Computed values

Formula  Case  Method  Remark  Result
N2 adsorbed on Ru(0001) already carrying 7.9 CO adsorbates per square nanometre  lateral cell area: 1.02 nm²  RPBE//rev-vdW-DF2  the same calculation in rev-vdW-DF2 missed its lab check on clean surfaces  binding energy to the surface (negative if bound) 0.63 eV; adsorption energy difference from the bare surface (positive if weaker) 0.94 eV
polar orthorhombic HfO2 (space group 29) with cation-site La at 18.8% and compensating O vacancies on 4.69% of the O sublattice  at zero stress, single quasirandom Hf26La6O61 supercell without domain walls, tensor axes: 1 long axis, 3 along P (P = 0 in fluorite)  GGA-PBEsol  not checked against measurements; the polar phase is strongly distorted  piezoelectric coefficient d33 -1.4 pm/V; piezoelectric coefficient d31 -2.3 pm/V; piezoelectric coefficient d32 -0.7 pm/V; piezoelectric coefficient d15 0.9 pm/V; piezoelectric coefficient d24 4.9 pm/V; thin-film piezoelectric coefficient d33,f along c, substrate-clamped -2.40 pm/V
amorphous In-Ga oxide (In:Ga = 1:1)  O atom (bonded to 2 In and 1 Ga; 2.77 Å from the defect) at interstitial H (charge -1; as H on metal; nearest metals Ga at 1.6 Å, Ga at 2.5 Å, Ga at 2.5 Å, In at 2.9 Å and Ga at 3.2 Å)  HSE06 on r2SCAN geometries  such values missed their lab check; a learned potential made the glass; usually not the lowest form at this charge  C_Q(¹⁷O) 5.72 MHz
clean Si(001)-2×1, with its top layer of Ge  reaction Si2H6(g) → Si2H5* + H* (dissociative adsorption) at the two atoms of one dimer (bare Ge and bare Ge), 2.36 nm² cell  r2SCAN+rVV10  -  formed Si-Ge bond length in the final state (FS) 2.38 angstrom; formed H-Ge bond length in the final state (FS) 1.54 angstrom
Ni(cyclo[CCHCHCHCH]) adsorbed on Ni-terminated δ-Ni2Si(100) (axes b < a < c)  -  rev-vdW-DF2  this method missed its lab check  formation energy relative to Ni(s), CH4(g) and H2(g) 5.05 eV
isolated Cu adatom on Cu(100) with 0.25 ML of Pb substituted into the surface layer  -  RPBE  not checked against measurements; the adatom is metastable, as it's lower once it enters or rearranges the surface; the added element's arrangement is assumed  lowest-barrier direction's hop activation energy 0.356 eV; adatom–surface atom exchange barrier, E_ex 0.240 eV
OH-terminated α-Al2O3(0001) with 15.3 bridging OH nm⁻²  band of the O-H stretch of OH bonded to two Al (the lower in wavenumber of 2 such; 2 modes per cell) at the reacting site before the step O-H* + HfCl4 → O-HfCl3* + HCl, A_cell = 1.4 nm²  r2SCAN+rVV10  -  average length of the bonds undergoing the stretching vibration 0.961 angstrom; Cartesian IFC between the bonded atoms in the bond direction 49.2 eV/Å²
aqueous cleavage of the Si-O bond of Si(CH=CH2)(OH)2-OSiH3 (a cluster model of a low-k film or a silane's monolayer) by F⁻  explicit solvation by 3 further H2O, 1 mol dm⁻³ etchant, by an associative mechanism  r2SCAN-D4/SMD//B3LYP-D4  this method missed its lab check  Gibbs free energy of the reactant complex relative to the separated reactants at 25 °C 7.1 kJ mol⁻¹; Gibbs energy of activation Δ‡G for TS1 measured from the isolated reactants (formation of the Si-F bond, 25 °C) 34.5 kJ mol⁻¹; relative Gibbs energy of the intermediate adduct (25 °C, separated reactants taken as zero) 31.2 kJ mol⁻¹; free energy of the second transition state (Si–O bond breaking) relative to the isolated reactants at 25 °C 50.4 kJ mol⁻¹; relative free energy of the product complex (PC) at 25 °C, with the sum of the isolated reactants set to zero 14.1 kJ mol⁻¹
the CsCl-type NiAl(110) / L12 Al3Sc(111) junction  listed from the bottom up, matched at 10:4 surface cells, strained by up to 0.6%, each crystal's close-packed rows turned from the last one's by 6°  r2SCAN + Landauer transport  this method missed its lab check on sharp joins of pure metals; an idealized interface  areal resistance 1.87 fΩ m²; mean probability of reflection for electrons arriving from the underlying NiAl 70.3 %; R̄ for electrons incident from the upper Al3Sc 43.7 %; Landauer conductance per unit cross-sectional area 0.3050 ×10¹⁵ S/m²
layered hexagonal AlN doped with 25 cat% B, held flat  zero external stress, random alloy modelled by one Al36B12N48 SQS  GGA-PBEsol  not checked against measurements  energy difference from the wurtzite phase, E − E_wurtzite 280.6 meV per formula unit
formation of Mo* and Cl* from MoCl* on the Mo(321) surface with Si preadsorbed at an areal density of 16.2 nm⁻²  lateral cell area: 1.11 nm²  rev-vdW-DF2  this method missed its lab check on clean surfaces' barriers; the surface itself rearranges  transition-state energy relative to the adsorbed reactant 0.62 eV; transition-state destabilisation relative to the clean surface, both energies referenced to the gas (positive = less stable) 0.96 eV
amorphous Ga-Zn-O with Ga:Zn = 1:5  Zn atom (neighbours O at 1.94, 2.01, 2.05 and 2.11 Å; H at 1.73 Å; nearest metal Zn at 2.84 Å; 1.73 Å from the defect) at interstitial H (charge 0; as H on metal; nearest metals Zn at 1.7 Å, Zn at 1.8 Å, Zn at 3.0 Å, Zn at 3.2 Å and Zn at 3.3 Å)  r²SCAN  a learned potential made the glass; the isotropic part lacks core polarization; this form is never the stable one in HSE06  zinc-67 isotropic hyperfine constant -26.2 MHz; smallest-magnitude principal value of the ⁶⁷Zn hyperfine tensor -11.8 MHz; principal value of A(⁶⁷Zn) with the second-largest magnitude -22.6 MHz; principal ⁶⁷Zn HFCC (largest in magnitude) -44.3 MHz